Computed values

When Ba2ZnN2 in I4/mmm (-1% biaxial strain in the (100) plane) is calculated with MACE-MPA-0 (machine-learned potential) (remark: without LO-TO splitting), the maximum zone-center phonon frequency (no LO-TO splitting) is 652 cm^-1.